Simulation summary

Q: What does SevenNet-l3i5 (machine-learned potential) give for rhombohedral RuIr [No. 166]?
A: The volume is 14.2 Å³ per atom.

Task: estimate the DFT (PBEsol) result for hcp cadmium (pressure: 1 GPa).
Answer: lowest optical phonon at the zone centre (negative if imaginary) 39.09 cm⁻¹

Task: estimate the DFT (PBE) result for cubic Laves phase YNi2 (remark: doubtful).
Answer: density of states within about 0.2 eV of the Fermi level 0.543 states/eV per atom

Task: estimate the DFT-LDA result for shandite-type Ni3Sn2S2 [No. 166] (uniaxial strain ε = +1.2% along [0001]).
Answer: density of states within about 0.2 eV of the Fermi level 0.526 states/eV per atom, energy relative to the unstrained cell 1.103 meV/atom and uniaxial stress, positive in tension 1.716 GPa